First-principles data

Compound & Space group & Case & Method & Remark & Result \\
\hline
CdSn2I6 & C2/m & - & HSE12s & - & theoretical direct band gap 2.692 eV \\
monoclinic PdCo$_3$SiGe$_3$ & No. 8 & (010) facet, 8.9 Å thick film & GGA-PBEsol & doubtful: the cell's symmetry or starting geometry may have kept it from a lower structure & surface energy σ 1.6 J/m^2 \\
rhombohedral ordered Ba$_{0.5}$Sr$_{0.5}$Cd & No. 160 & - & SOGGA11 & - & N(E) within ~0.4 eV of E$_F$ 0.932 states/eV per atom \\
tetragonal IrCu & No. 129 & (101) facet, 10.1 Å thick film & r2SCAN meta-GGA & - & N(E) within ~0.2 eV of E$_F$ 0.913 states/eV per atom \\
MnRhSb & F-43m & (110) surface, 8.5 Å film & HSE06 hybrid DFT & - & theoretical E$_{gap}$ 0.0 eV \\
tetragonal ordered Hf$_{0.5}$Zr$_{0.5}$Au & No. 99 & neutral V$_\text{Au}$ center (next to 8 Au, 4 Hf and 2 Zr), 32-atom simulation cell, with respect to the elemental phases & GGA-PBEsol & - & defect formation enthalpy ΔH$_f$ 2.2 eV \\
MgAgAs-type TiPtGe & - & Rh$_\text{Ti}$ center, site fraction 1/8 & AM05 & doubtful: it includes the strain energy of another functional's geometry & substitution energy 3.8 eV \\
NiAlS2 & I-42d & (110) surface, 5.5 Å film & HSE06 hybrid DFT & - & ionisation energy 5.8 eV \\
orthorhombic SrMg$_2$Pd & No. 63 & neutral H$_\text{i}$ center, 32-atom supercell & r2SCAN+D3(BJ)-ATM+SOC & - & N(E) within ~0.4 eV of E$_F$ 0.506 states/eV per atom \\
SrIr4Ga2Ge4 & I-42m & - & HSE06 hybrid DFT & - & theoretical E$_{gap}$ 0.4 eV \\
orthorhombic Ru$_2$CoPtAl$_4$ & No. 65 & neutral V$_\text{Ru}$ center, 32-atom simulation cell, with respect to the elemental phases & r2SCAN meta-GGA & - & defect formation enthalpy ΔH$_f$ 2.1 eV \\
tetragonal Hf$_5$Te$_4$ & No. 87 & Sr$_\text{Hf}$ center (13-fold site), site fraction 1/15 & r2SCAN+SOC & doubtful: it includes the strain energy of another functional's geometry & substitution energy 0.7 eV \\
orthorhombic Ge$_6$Se$_5$S & No. 44 & - & rev-vdW-DF2 & - & mean atomic volume 24 Å³ per atom \\
cubic Co$_6$BSn$_2$ & No. 225 & (111) facet, 8.6 Å thick film & r2SCAN meta-GGA & doubtful & surface energy σ 1.3 J/m^2 \\
Sc2RuCo & P4/mmm & - & r2SCAN-L & - & N(E) within ~0.2 eV of E$_F$ 0.534 states/eV per atom \\
Mg3BN3 & P4/mmm & Na substituting for Mg (5-fold site), 1 in 24 & GGA-PBEsol & doubtful & net spin magnetisation per cell 1 Bohr magnetons \\